First-principles data

| crystal | system | theory | remark | Al-N distance in the transition state (breaking bond) [Å] | magnitude of the transition state's imaginary frequency (rigid slab) [cm-1] | net Bader charge on the adsorbate in the transition state [e] | zero-point correction to the forward barrier [eV] |
|---|---|---|---|---|---|---|---|
| reaction Al(iPr-amd)I* → AlI* + iPr-amd* on Al-terminated NiAl(100) | iPr-amd: N,N'-diisopropylacetamidinate | rev-vdW-DF2 | DFT didn't follow the whole path | 3.06 | 66 | -2.69 | -0.03 |
| reaction Al(dmap)I* → AlI* + dmap* on Al/Cu-terminated θ-CuAl2(101) | dmap: 1-dimethylamino-2-propoxide | rev-vdW-DF2 | - | 3.00 | 109 | -0.48 | -0.06 |
| elementary step Al(N(CH3)2)(acac)_ad → Al(acac)_ad + N(CH3)2_ad on the Al/Ru-terminated (110) face of RuAl | acac: acetylacetonate | rev-vdW-DF2 | - | 2.48 | 114 | 0.31 | -0.05 |